Calculated properties

Crystal; Symmetry; System; Method; Remark; Result
Zn4YSr3(110) surface; P4/mmm; t_film = 13.2 Å; GGA-PBEsol; -; surface energy 0.72 J/m2
CdHgTe2; I-42d; Ga substituting for Cd, 1 in 8; r²SCAN; -; "lattice constant a 6.613 Å; lattice constant c 12.93 Å; mean distance from the doped site to its 4 nearest neighbours 2.697 Å; change in volume per atom -0.199 %"
Pd3Se4; C2/m; (110) surface, 10.9 Å film; r2SCAN+D3(BJ); -; density of states within about 0.2 eV of the Fermi level 0.436 states/eV per atom
In2NiIrMg4; P-6m2; -; r2SCAN+rVV10; -; energy of formation -0.24 eV/atom
Al4CuNiRu2; I4mm; -; GGA-PBEsol; -; "density of states within about 0.2 eV of the Fermi level 0.367 states/eV per atom; shear modulus (Hill average) 87.34 GPa; Young's modulus (Hill average) 226.3 GPa; elastic constant C11 305.7 GPa; elastic constant C12 95.57 GPa; elastic constant C13 160.2 GPa"
SnAu2In2; P-3m1; -; LDA; doubtful: it includes the strain energy of another functional's geometry; energy of formation -0.14 eV/atom
Ga5InP4As2; Cm; neutral arsenic-on-phosphorus antisite (site 3 of 4), relative to the pure elements, supercell of 36 atoms; LDA; doubtful: it includes the strain energy of another functional's geometry; defect formation energy 0.09 eV
ordered SnTe0.25S1.75; -; sheet; HSE; doubtful; electron affinity 5.24 eV
RhSrKH6; F-43m; -; GGA-PBEsol; -; bulk modulus 36 GPa
β-SrHN; -; -; r²SCAN; -; "lattice constant a 7.534 Å; lattice constant b 3.946 Å; lattice constant c 5.596 Å; density 4.098 g/cm³; mean distance to the nearest neighbour 1.529 Å; shortest distance between two atoms 1.030 Å"
Al5Ni2TaTi2; P4/mbm; -; PET-OMat-S (machine-learned potential); -; "elastic constant C44 99.25 GPa; Poisson's ratio (Hill average) 0.277; longitudinal speed of sound in a polycrystal 6.233 km/s; transverse speed of sound in a polycrystal 3.462 km/s; elastic Debye temperature 465.7 K"
Pt2Ag; P-3m1; (0001) surface, 14.0 Å film; HISS; -; density of states within about 0.2 eV of the Fermi level 0.516 states/eV per atom
SnCa2Se4; Cmmm; neutral selenium-on-tin antisite, relative to the pure elements, supercell of 28 atoms; HSE; doubtful: it includes the strain energy of another functional's geometry; defect formation energy 2.31 eV
Hf2Se; -; (0001) film, roughly 12 Å in thickness, outermost Hf sites occupied by Zr; HSE; -; density of states within about 0.2 eV of the Fermi level 0.909 states/eV per atom
AuInTe2; -; neutral Au vacancy in a sheet, 32-atom cell; r2SCAN+D3(BJ); -; electron affinity 4.67 eV
CuAu2; I4/mmm; nickel replacing gold, 1 in every 18 substituted; HSE; -; substitution energy 0.43 eV
ScLiNa2Cl6; R3; neutral vacant chlorine site (site 2 of 2), 40-atom supercell; HSE06+SOC; -; "computed widest gap near the Fermi level 4.439 eV; net spin moment of the cell 1 μB; largest spin moment on one atom 0.510 μB; largest orbital moment on one atom, in size 0.008 μB"
La6CuSe5; C2/m; neutral Se vacancy (site 1 of 3), 36-atom cell, from the pure elements; r²SCAN; -; defect formation energy 5.12 eV
CuNiLaSi2(100) surface; P4/nmm; t_film = 6.1 Å; optPBE-vdW; doubtful: it includes the strain energy of another functional's geometry; surface energy 1.50 J/m2
Ni3PdPt2; P3m1; -; EAM (force field); -; "shear modulus (Hill average) 56.82 GPa; Young's modulus (Hill average) 154.2 GPa; elastic constant C11 269.2 GPa; elastic constant C12 144.5 GPa; elastic constant C13 126.1 GPa; elastic constant C33 281.1 GPa"
AlHg2AgS4(100) surface; I-42m; t_film = 5.8 Å; PET-OMat-S (machine-learned potential); -; surface energy 0.30 J/m2
Al3CuNiPdY3; P3; neutral nickel interstitial, relative to the pure elements, supercell of 27 atoms; r²SCAN; -; defect formation energy 1.11 eV
vacancy-ordered double perovskite Rb2TeI6; P4/mnc; neutral vacant iodine site (3-fold site), 36-atom supercell; TM; -; "net spin moment of the cell 1 μB; largest spin moment on one atom 0.312 μB"
Sb3AsTe3; C2/m; neutral antimony-on-arsenic antisite, 42-atom supercell; r2SCAN+D3(BJ); -; density of states within about 0.4 eV of the Fermi level 0.167 states/eV per atom
L12 Mn3Sb(111) surface; -; t_film = 8.7 Å; r2SCAN+rVV10; -; net moment 2.98 μB/atom
AlRu4Nb2Ti; R-3m; neutral carbon in an interstitial position, relative to the pure elements, supercell of 32 atoms; optB88-vdW; doubtful: it includes the strain energy of another functional's geometry; defect formation energy 0.85 eV
Al3In3PSb5; P3m1; neutral phosphorus-on-aluminum antisite (site 2 of 3), relative to the pure elements, supercell of 36 atoms; MS-B86bl; -; defect formation energy 1.90 eV
ordered Hg0.6Zn0.4Te; Cm; -; SOGGA; -; computed gap between filled and empty levels 0.000 eV
NdTe2; P4/nmm; -; r²SCAN; -; "spin polarisation near the Fermi level 72.86 %; largest spin moment on one atom 2.909 μB"
Sn2RhLa(100) surface; Cmcm; t_film = 9.0 Å; GGA-PBEsol; -; work function 3.81 eV
AsO2; -; P substituting for O (site 1 of 3) in a sheet, 1 in 16; HSE; doubtful; ionization energy 8.16 eV
fcc Rh; -; substitutional molybdenum dopant, 1 in every 27 substituted; GGA-PBEsol; -; substitution energy -1.26 eV